Simulation summary

Calculations on gaseous MoH (name: molybdenum monohydride) with ωB97M-V//ωB97X-D3(BJ) yield a spin degeneracy of the electronic ground state of 6.
With PBE0-D3(BJ) on r2SCAN+rVV10 geometries, we obtain for one He atom in organosilicate glass (SiCOH) with CH3/Si = 1 (Si$_{22}$C$_{22}$O$_{33}$H$_{66}$ model) (most stable location in one simulation box, center-to-nearest-atom distance in undisturbed glass: 2.4 Å, shortest contact: He···H 2.50 Å) (remark: not checked against measurements; the glass is a bond-switching model) an incorporation energy E$_{inc}$ (free-gas reference, negative means bound) of -0.04 eV.
Calculations on an ordered monolayer of the phosphonic acid C6H7O3P (R-PO(OH)2 → RPO3H* + H*, R = phenyl, H* on a surface anion) on bare monoclinic HfO2(-111) (4.58 molecules per nm², 2 per cell) with optB88-vdW on rev-vdW-DF2 geometries (remark: this kind of calculation missed its lab check; such changes were mostly too negative; a proton has passed between the heads, so the equation gives their average form) yield a coating-induced vacuum level shift without band bending of -1.58 eV.
Calculations on the reaction [C5H7O2]* + Ru(tmm)(CO)3 → [C5H7O2]Ru(tmm)(CO)2* + CO (Ru(tmm)(CO)3 = tricarbonyl(trimethylenemethane)ruthenium) at a full inhibitor layer of acetylacetone (enol) (bound by Hacac + OH* → C5H7O2* + H2O; 2.8 per nm²), less one molecule per cell, on Co native oxide surface model: wurtzite CoO(0001), 5.7 OH/nm², all bridging (surface cell area 1.40 nm²) with optB88-vdW//r2SCAN+rVV10 (remark: not checked against measurements; other bonds change too; this method nearly closes the oxide's gap) yield a reaction energy to the adsorbed products, relative to the separated reactants of 1.04 eV and an E(separated products) − E(separated reactants) of 1.29 eV.